{"compound": "BaAg2In2", "space_group": "Cmme", "system": "Zr substituting for Ba, 1 in 6", "method": "r²SCAN", "density of states within about 0.4 eV of the Fermi level [states/eV per atom]": 0.579}
{"compound": "NaAlP2Se6", "system": "two-dimensional crystal", "method": "HISS", "calculated widest gap near the Fermi level [eV]": 3.686, "calculated gap between filled and empty levels [eV]": 3.686}
{"compound": "In2Ga5As6Sb", "space_group": "Imm2", "system": "neutral As vacancy (site 6 of 6), 28 atoms/cell", "method": "DFT-LDA", "remark": "doubtful", "net spin moment of the cell [μB]": 0.277, "largest spin moment on one atom [μB]": 0.045}
{"compound": "GaBAl3N5", "space_group": "Cm", "method": "DD-RSH-CAM", "calculated band gap [eV]": 5.1}
{"compound": "In2B4SbAs5", "space_group": "Cm", "method": "PET-OMAD-S (machine-learned potential)", "highest zone-centre vibration of the computed cell [cm⁻¹]": 676.0}
{"compound": "ZrMnGa5", "space_group": "P4/mmm", "system": "neutral Zr-on-Ga antisite (11-fold site), 28-atom cell, from the pure elements", "method": "MACE-MPA-0 (machine-learned potential)", "defect formation energy [eV]": 0.2}
{"compound": "ordered Ge0.375Si0.625", "space_group": "I-42m", "system": "Sn-for-Ge substitution (site 1 of 2), 1 out of 24", "method": "HSE", "calculated widest gap near the Fermi level [eV]": 1.124, "calculated gap between filled and empty levels [eV]": 1.124}
{"compound": "TiTaIn2", "space_group": "P4/mmm", "method": "OFR2", "density of states within about 0.2 eV of the Fermi level [states/eV per atom]": 0.573, "mean Fermi velocity [10⁵ m/s]": 3.952}
{"compound": "rock salt InAs", "system": "neutral interstitial Au atom, 32 atoms/cell", "method": "HSE12s", "density of states within about 0.4 eV of the Fermi level [states/eV per atom]": 0.395}
{"compound": "ordered In0.625Ga0.375As0.625Sb0.375", "space_group": "Cm", "system": "neutral antisite As on the Sb sublattice (site 1 of 3), relative to the pure elements, supercell of 48 atoms", "method": "r²SCAN", "defect formation energy [eV]": -0.6}
{"compound": "MgAu6In", "space_group": "P-6m2", "system": "neutral In self-interstitial, 24 atoms/cell", "method": "r²SCAN-L", "density of states within about 0.4 eV of the Fermi level [states/eV per atom]": 0.257}
{"compound": "ZrTiN", "space_group": "Pmmn", "system": "P-for-N substitution, 1 out of 8", "method": "r²SCAN+SOC", "substitution energy [eV]": 2.7}
{"compound": "alpha-Bi2Te3", "system": "Si-for-Te substitution (6-fold site), 1 out of 21", "method": "HSE06+D3(BJ)", "remark": "doubtful: the k-mesh, or the interpolation on it, may be too coarse", "calculated widest gap near the Fermi level [eV]": 0.606, "measured": "undoped Bi2Te3 (R-3m): band gap 0.14 eV (298 K, indirect)"}
{"compound": "NbVI6", "space_group": "P-31m", "system": "neutral interstitial Li atom, 24 atoms/cell", "method": "r²SCAN+D3(BJ)", "largest shift of a host atom [Å]": 0.059}
{"compound": "scheelite-type LiBiF4", "method": "SCAN+rVV10", "remark": "doubtful: it includes the strain energy of another functional's geometry", "energy of formation [eV per atom]": -2.8}
{"compound": "SrS3", "space_group": "P-421m", "method": "GGA-PBEsol", "mean electron mass [electron masses]": 0.53}
{"compound": "HfNb2C3", "space_group": "P-3m1", "system": "Ti-for-Nb substitution, 1 out of 8", "method": "HSE", "density of states within about 0.4 eV of the Fermi level [states/eV per atom]": 0.222}
{"compound": "Mn3Cu4Ge2", "system": "thin (10-10)-oriented layer, around 12 Å in thickness, indices relative to the ordered structure's axes, outermost Cu exchanged for Pd", "method": "GGA-PBEsol", "net moment [μB per atom]": 1.1}
{"compound": "In2CrMnO6", "space_group": "P1", "system": "neutral O vacancy (site 1 of 6), relative to the pure elements, supercell of 30 atoms", "method": "r²SCAN+rVV10", "defect formation energy [eV]": 4.6}
{"compound": "Ru2Al3", "space_group": "I4/mmm", "system": "Co-for-Al substitution (next to 6 Al and 8 Ru), 1 out of 15", "method": "PBEsol+DMFT", "largest lasting moment of a d shell in the paramagnet [μB]": 1.514, "largest instantaneous moment of a d shell [μB]": 1.870}
{"compound": "Sc3MoN4", "space_group": "P2/c", "method": "r²SCAN", "density of states within about 0.4 eV of the Fermi level [states/eV per atom]": 0.185}
{"compound": "SnB2O3F2", "space_group": "P31m", "system": "Ge-for-Sn substitution, 1 out of 8", "method": "rVV10", "substitution energy [eV]": 0.7}
{"compound": "LaSc2Ga2(100) surface", "space_group": "I4/mmm", "system": "8.8 Å slab", "method": "r²SCAN+SOC", "surface energy [J/m²]": 1.3}
{"compound": "SnZnS2", "space_group": "Cm", "system": "two-dimensional crystal, 2L", "method": "rVV10", "remark": "doubtful", "ionization potential [eV]": 6.0}